DFT results

DFT-r2SCAN predicts that O8 Sn1 Sr6 [Fm-3m, no. 225] has a shear modulus of 55.5 GPa, a Young's modulus of 139 GPa, a Poisson's ratio (μ) of 0.25, a crystallographic density D<sub>x</sub> of 4.93 g/cc, a modulus of hydrostatic compression of 92.5 GPa and a universal elastic anisotropy index of 0.04.
r2SCAN+rVV10 gives La1 S4 Sr2 Y1 [P2/m, no. 10] a plasma frequency of 4.04 eV, a root-mean-square Fermi velocity of 6.42 ×10⁵ m/s, a ρ<sub>0</sub> × λ of 20.4 ×10⁻¹⁶ Ω m², an ω<sub>p</sub>,min of 3.58 eV, a maximum Drude plasma frequency of 4.38 eV and a resistivity–mean free path product along the best axis of 18.0 ×10⁻¹⁶ Ω m².